ZrSc2Fe3Pt6 (space group #12) by PBEsol → formation energy referenced to the P4/mmm phases of ScFePt2 and ZrFePt2 -4.747 meV/atom, ν_VRH 0.293, v_L (polycrystal) 4.873 km s⁻¹, v_t (polycrystal) 2.637 km s⁻¹, Debye temperature from elastic constants 355.7 K